First-principles data

a mean-field microkinetic model on optB88-vdW//rev-vdW-DF2 (worse than guessing on published processes) run on thermal ALD of CoAl on Al/Co-terminated CoAl(110) from Co(iPr-dad)2, then AlH3(N(CH3)3), doses: 10 Pa for 2 s then 100 Pa for 10 s, with 5 s purges, iPr-dad: 1,4-diisopropyl-1,4-diazabutadiene (remark: this model missed its lab check; the model has no sink for the precursor's carbon, so any that stays limits growth; the cycles deposit an excess of the co-reactant's metal, with solid AlN favoured; the co-reactant alone keeps depositing its own metal) finished: net per-cycle Al growth at 100 °C = 1.4e+06 atoms/nm², net per-cycle Co growth at 100 °C = 0.00 atoms/nm², net per-cycle Al growth at 200 °C = 220000 atoms/nm², net per-cycle Co growth at 200 °C = 0.021 atoms/nm², net per-cycle Al growth at 300 °C = 5.8e+06 atoms/nm², net per-cycle Co growth at 300 °C = 0.086 atoms/nm²
a mean-field microkinetic model on RPBE//rev-vdW-DF2 (worse than guessing on published processes) run on Al3Ta thermal ALD with alternating TaI5 and AlH(CH3)2 pulses, TaI5 first, on Al-terminated Al3Ta(110), doses: 10 Pa for 2 s then 100 Pa for 10 s, with 5 s purges (remark: this model missed its lab check; growth from the precursor alone may be false; growth; the amount may depend on the film's assumed reach; the co-reactant alone keeps depositing its own metal) finished: net per-cycle Al growth at 300 °C = 41 atoms/nm², net per-cycle Ta growth at 300 °C = 14 atoms/nm²
a mean-field microkinetic model on rev-vdW-DF2 (worse than guessing on published processes) run on thermal ALD of Al3Ti on Al-terminated Al3Ti(110) from Ti(N(CH3)2)4, then AlH(CH3)2, doses: 10 Pa for 2 s then 100 Pa for 10 s, with 5 s purges (remark: this model missed its lab check; the model has no sink for the precursor's carbon, so any that stays limits growth; saturation is unsure, as dense layers rebuild the surface; the cycles deposit an excess of the co-reactant's metal, with solid AlN favoured; the co-reactant alone keeps depositing its own metal) finished: net per-cycle Al growth at 100 °C = 15 atoms/nm², net per-cycle Ti growth at 100 °C = 0.00 atoms/nm², net per-cycle Al growth at 300 °C = 490000 atoms/nm², net per-cycle Ti growth at 300 °C = 0.011 atoms/nm², net per-cycle Al growth at 400 °C = 1.8e+06 atoms/nm², net per-cycle Ti growth at 400 °C = 0.00 atoms/nm²
a mean-field microkinetic model on rev-vdW-DF2 (worse than guessing on published processes) run on RuAl film grown by thermal ALD from successive Ru(CO)5, Al(CH3)3 and H2 exposures, in that order, on Al-terminated RuAl(100), doses: 10 Pa for 2 s then 100 Pa for 10 s then 100 Pa for 10 s, with 5 s purges (remark: this model missed its lab check; growth from the precursor alone may be false; the model has no sink for the precursor's carbon, so any that stays limits growth; no growth of RuAl, with solid C favoured; that may be false, as this functional puts deposition too far uphill) finished: net per-cycle Al growth at 100 °C = 0.00 atoms/nm², net per-cycle Ru growth at 100 °C = 0.00 atoms/nm², net per-cycle Al growth at 200 °C = 0.00 atoms/nm², net per-cycle Ru growth at 200 °C = 0.00 atoms/nm²
a mean-field microkinetic model on RPBE//rev-vdW-DF2 (worse than guessing on published processes) run on thermal ALD of Al3Sc on Al/Sc-terminated Al3Sc(111) from ScI3, then Al(CH3)3, doses: 10 Pa for 2 s then 100 Pa for 10 s, with 5 s purges (remark: this model missed its lab check; saturation is unsure, as dense layers rebuild the surface; no growth of Al3Sc, with solid C favoured; that may be false, as this functional puts deposition too far uphill; not yet steady) finished: net per-cycle Al growth at 200 °C = 0.022 atoms/nm², net per-cycle Sc growth at 200 °C = 0.00 atoms/nm²
a mean-field microkinetic model on rev-vdW-DF2 (worse than guessing on published processes) run on thermal ALD of NiAl on Al/Ni-terminated NiAl(110) from NiCp(NO), then Al(C2H5)3, doses: 10 Pa for 2 s then 100 Pa for 10 s, with 5 s purges (remark: this model missed its lab check; the model has no sink for the precursor's carbon, so any that stays limits growth; no growth of NiAl, with solid AlN favoured; that may be false, as this functional puts deposition too far uphill) finished: net per-cycle Al growth at 100 °C = 0.00 atoms/nm², net per-cycle Ni growth at 100 °C = 0.00 atoms/nm²
a mean-field microkinetic model on optB88-vdW//rev-vdW-DF2 (worse than guessing on published processes) run on thermal ALD of TiAl on Al-terminated γ-TiAl(110) from Ti(N(CH3)2)3Cp, then AlH(CH3)2, doses: 10 Pa for 2 s then 100 Pa for 10 s, with 5 s purges (remark: this model missed its lab check; the model has no sink for the precursor's carbon, so any that stays limits growth; no growth of TiAl, with solid TiN favoured; that may be false, as this functional puts deposition too far uphill) finished: net per-cycle Al growth at 100 °C = 0.00 atoms/nm², net per-cycle Ti growth at 100 °C = 0.00 atoms/nm²
a mean-field microkinetic model on r2SCAN+rVV10//rev-vdW-DF2 (worse than guessing on published processes) run on thermal ALD of CuAl2 on Al-terminated θ-CuAl2(001) from [Cu(iPr-amd)]2, then AlI3, then H2, doses: 10 Pa for 2 s then 100 Pa for 10 s then 100 Pa for 10 s, with 5 s purges, iPr-amd: N,N'-diisopropylacetamidinate (remark: this model missed its lab check; the precursor already loosens a ligand as it lands; the model has no sink for the precursor's carbon, so any that stays limits growth; saturation is unsure, as dense layers rebuild the surface; no growth of CuAl2, with solid AlN favoured; that may be false, as this functional puts deposition too far uphill) finished: net per-cycle Al growth at 100 °C = 0.00 atoms/nm², net per-cycle Cu growth at 100 °C = 0.00 atoms/nm²